Computed values

Within GGA-PBEsol, a zirconium-on-titanium substitution in TiMoAl<sub>6</sub> [P4/mmm, tetragonal] (biaxial ε<sub>∥</sub> = -1.2% on (001), doping level 1/4) is found to have a substitution energy E<sub>sub</sub> of 0.0 eV.
Within GGA-PBE, Zn substituting for Ga in Ga2AlAs3 [Imm2] (1 in 10) (remark: doubtful: it includes the strain energy of another functional's geometry) is found to have a substitution energy E<sub>sub</sub> of 1.1 eV.
Within PET-OMat-S (machine-learned potential), an antimony-on-selenium substitution (site 5 of 7) in ordered MoS<sub>0.25</sub>Se<sub>1.75</sub> [Pm, monoclinic] (sublattice concentration 1/14) (remark: doubtful: it includes the strain energy of another functional's geometry) is found to have a substitution energy E<sub>sub</sub> of 1.5 eV.
N substituting for O in α-quartz SiO2 [P3221] (1 in 18) was studied in PBEsol+D3(BJ) (remark: doubtful: it includes the strain energy of another functional's geometry), where its substitution energy E<sub>sub</sub> equals 5.2 eV.
Within GGA-PBE, an antimony-on-tin substitution in perovskite BaSnO<sub>3</sub> (sublattice concentration 1/8) (remark: doubtful) is found to have a substitution energy E<sub>sub</sub> of 0.5 eV.
A barium-on-lanthanum substitution in KLaSiS<sub>4</sub> [P2<sub>1</sub>/m, monoclinic] (sublattice concentration 1/4) was studied in GGA-PBEsol, where its substitution energy E<sub>sub</sub> equals 1.9 eV.
A germanium-on-phosphorus substitution in Ga<sub>2</sub>NP [P3m1, trigonal] (sublattice concentration 1/9) was studied in PET-MAD-S 1.6 (machine-learned potential), where its substitution energy E<sub>sub</sub> equals 2.1 eV.
Within DFT-LDA, a germanium-on-silicon substitution (next to 2 Mo, 6 Si and 4 Ti) in TiMoSi<sub>2</sub> [Pmm2, orthorhombic] (sublattice concentration 1/16) is found to have a substitution energy E<sub>sub</sub> of 0.3 eV.
Within GGA-PBEsol, a titanium-on-tantalum substitution (site 2 of 2) in ZrTa<sub>4</sub>C<sub>5</sub> [C2/m, monoclinic] (sublattice concentration 1/12) is found to have a substitution energy E<sub>sub</sub> of -0.7 eV.
A bismuth-on-silicon substitution (site 1 of 2) in Ta<sub>6</sub>Ni<sub>16</sub>Si<sub>7</sub> G phase (sublattice concentration 1/7) was studied in PET-OMat-S (machine-learned potential), where its substitution energy E<sub>sub</sub> equals 4.6 eV.
Within GGA-PBE, a silicon-on-nitrogen substitution (next to 3 Ge and 1 Sn) in SnGe<sub>2</sub>N<sub>4</sub> [Imma, orthorhombic] (sublattice concentration 1/16) (remark: doubtful: it includes the strain energy of another functional's geometry) is found to have a substitution energy E<sub>sub</sub> of 1.6 eV.
Within PBE+rVV10L, a nitrogen-on-oxygen substitution in rutile HfO<sub>2</sub> (sublattice concentration 1/16) (remark: doubtful: it includes the strain energy of another functional's geometry) is found to have a substitution energy E<sub>sub</sub> of 5.4 eV.
Within GGA-PBE, an arsenic-on-carbon substitution (site 6 of 6) in TiSiC<sub>2</sub> [P3m1, trigonal] (sublattice concentration 1/18) (remark: doubtful: it includes the strain energy of another functional's geometry) is found to have a substitution energy E<sub>sub</sub> of 1.3 eV.
Substitutional cobalt in fcc Ru (sublattice concentration 1/27) was studied in GGA-PBEsol (remark: doubtful: it includes the strain energy of another functional's geometry), where its substitution energy E<sub>sub</sub> equals 0.3 eV.
Within AM05, a zinc-on-aluminum substitution (site 2 of 2) in ordered Sc<sub>0.4</sub>In<sub>0.2</sub>Al<sub>0.4</sub>N [R3m, rhombohedral] (sublattice concentration 1/8) (remark: doubtful: it includes the strain energy of another functional's geometry) is found to have a substitution energy E<sub>sub</sub> of 3.6 eV.
A silicon-on-antimony substitution in La<sub>4</sub>BiSb [I4mm, tetragonal] (sublattice concentration 1/5) was studied in PET-MAD-S 1.6 (machine-learned potential), where its substitution energy E<sub>sub</sub> equals 1.4 eV.